Computed values

ScBeC2 (space group P4/nmm)
functional: DFT-r2SCAN
mass density: 3.45 g/cm^3
ΔE vs. competing phases: 149 meV per atom
atomization energy per atom: 6.06 eV/atom
DOS(E_F): 0.25 per eV per atom

Ba4CoO5 (space group Cmcm, orthorhombic)
functional: r2SCAN+U
mass density: 5.92 g/cm^3